Compound & Space group & Functional & Remark & ΔEf [eV per atom] & expt. \\
\hline
Cs₃CoF₆ & Fm-3m, no. 225 & DFT-PBE & not the ground state & -2.40 & - \\
Hf₃GeO₈ & P-4m2, no. 115 & MACE-MPA-0 (machine-learned potential) & - & -3.08 & - \\
VNi3Si8 & Cmmm & DFT (r2SCAN) & - & -0.22 & - \\
SiGe₃ & P6₃mc, no. 186 & DFT-PBEsol & - & 0.01 & - \\
Hf₂ZrMoN₄ & P3m1, no. 156 & DFT-PBEsol & - & -1.23 & - \\
Cs₂AgVO₄ & Cmc2₁, no. 36 & PBE+U & - & -1.95 & - \\
TiTaNbAl₉ & Fmm2, no. 42 & DFT-PBE & - & -0.39 & - \\
zirconium nitride & P6₃/mmc, no. 194 & DFT-PBEsol & - & -1.60 & ZrN (Fm-3m): formation enthalpy = -355.28 kJ/mol (298 K) \\
YNbSi₄ & I4/mmm, no. 139 & DFT-PBEsol & - & -0.16 & - \\
ScGe₂SbTe₅ & P3m1, no. 156 & DFT (LDA) & doubtful: it includes the strain energy of another functional's geometry & -0.40 & - \\
MoVS₃Se & P3m1, no. 156 & DFT (LDA) & doubtful: it includes the strain energy of another functional's geometry & -0.99 & - \\
Pt₂GeSi & P2₁, no. 4 & DFT-PBEsol & doubtful: it includes the strain energy of another functional's geometry & -0.45 & - \\
RhCuAl₂ & P4/mmm, no. 123 & DFT (r2SCAN) & - & -0.70 & - \\
YNbC₂ & R-3m, no. 166 & MACE-MPA-0 (machine-learned potential) & - & -0.47 & - \\
TiRuO₃ & R3c, no. 161 & rSCAN & doubtful: it includes the strain energy of another functional's geometry & -2.26 & - \\
Ag₂InSn & P4/mmm, no. 123 & r²SCAN+rVV10 & doubtful: it includes the strain energy of another functional's geometry & 0.07 & - \\